Computed values

PBEsol predicts that interstitial iron (Fe$_{\mathrm{i}}$) diffusion in zircon (ZrSiO$_{4}$) (path: the lowest for long-range travel along one line, charge +3) (remark: the supercell may bias an open shell's anisotropy; not checked against measurements) has a strain derivative of the migration barrier for biaxial strain in the (001) plane (tensile positive) of -40 meV/% and a strain derivative of the migration barrier for uniaxial stress along [100] (tensile strain positive) of -19 meV/%.

r²SCAN gives interstitial ruthenium (Ru$_{\mathrm{i}}$) diffusion in zircon-type hafnium silicate (path: the lowest for long-range travel along one line, charge +1) (remark: a change of spin could lower the barrier; the supercell may bias an open shell's anisotropy; not checked against measurements) a strain derivative of the migration barrier for biaxial strain in the (001) plane (tensile positive) of -100 meV/% and a strain derivative of the migration barrier for uniaxial stress along [100] (tensile strain positive) of -47 meV/%.